According to HSE, Ca2AuCuP2 (P-6m2) (remark: without LO-TO splitting) has a top zone-centre optical mode of 285 cm^-1.